Calculated properties

r2SCAN run on Li₂BaSrAs₂ [P3̄m1, no. 164] finished: hole mass (harmonic mean over directions) = 0.293 m_e
LDA (VWN) run on Ti₂C [P3̄1m, no. 162] finished: density of states within about 0.2 eV of the Fermi level = 1.034 states/eV per atom
rev-vdW-DF2 run on BaRhInSn [R3m, no. 160] finished: formation energy = -0.35 eV/atom
r2SCAN run on Al₄NAs₃ [Amm2, no. 38], +2% isotropic strain within the (010) plane finished: calculated band gap = 0.00 eV
PBEsol run on Al₆P₂AsSb₃ [P3m1, no. 156], ε_biax = +3% in the (112̄0) plane, all other strains zero (remark: doubtful: the gap is so narrow that the bands may be crossed or inverted) finished: calculated band gap = 0.10 eV
r2SCAN run on Na₃TeF [Pm3̄m, no. 221], at 2 GPa finished: volume = 19.3 Å³/atom
HSE06 run on ScRh₂PtB [P4/mmm, no. 123] (remark: doubtful: it includes the strain energy of another functional's geometry) finished: formation energy = -1.02 eV/atom
r2SCAN run on InAlAsSb [Pmm2, no. 25], +1.2% strain applied along the [010] axis finished: calculated band gap = 0.54 eV
r2SCAN run on Ga3SbNAs3 [Pmm2] finished: formation energy = 0.02 eV/atom
HSEsol+SOC run on AlHf₄N₄ [I4/m, no. 87], at 16 GPa finished: calculated band gap = 0.00 eV
TASK run on MgTe [R-3m], +2% uniaxial strain along [11-20], other dimensions held finished: calculated band gap = 3.59 eV; vs experiment: unstrained MgTe (phase not stated): band gap 3.5 eV (approximate)
PET-OMAD-S (machine-learned potential) run on TlInS₂ [R3m, no. 160] finished: formation energy = -0.54 eV/atom
PBEsol run on Zn₃SSeTe [Cm, no. 8] finished: volume = 22.9 Å³/atom
PBEsol run on Au₂S [Pn3̄m, no. 224] finished: calculated smallest direct gap = 1.940 eV
optB88-vdW run on CaReF6 [R-3m], on the lattice of SrReF6 finished: calculated band gap = 1.55 eV
PBEsol run on TlSbF₆ [C2/m, no. 12] (remark: doubtful) finished: calculated band gap = 4.07 eV
CAM-B3LYP run on delafossite CuAlO2 [R-3m], +2% uniaxial strain along [0001], other dimensions held finished: calculated smallest direct gap = 7.189 eV
PBEsol run on Sr₂SeH₂ [I4/mmm, no. 139] (remark: without LO-TO splitting) finished: highest zone-center phonon frequency = 929 cm-1
PBEsol run on HfGa2Al [I4/mmm] (remark: without LO-TO splitting) finished: highest zone-center phonon frequency = 336 cm-1
QSGW run on SrCa2TeO6 [R-3] finished: calculated band gap = 7.07 eV
HSE06 run on Sr₂ScAlO₆ [Fm3̄m, no. 225] (remark: doubtful: it includes the strain energy of another functional's geometry) finished: formation energy = -2.69 eV/atom
PBEsol run on GaAl₆As₇ [I4̄m2, no. 119] finished: formation energy = -0.42 eV/atom
PBEsol run on La₂Rh₂Ag [P2/m, no. 10], -1.2% isotropic strain within the (001) plane (remark: doubtful: it relaxed to a cell whose proportions differ from the given one's by over 8%) finished: volume = 22.4 Å³/atom
PBEsol+D3(BJ) run on GaAl5N6 [P3m1], -3% uniaxial strain along [0001] finished: energy relative to the unstrained cell = 12.49 meV/atom, uniaxial stress, positive in tension = -12.42 GPa